Simulation summary

* Sc2CoIn8 (P4/mmm, tetragonal): DFT-r2SCAN magnetization M 0.00 μB per atom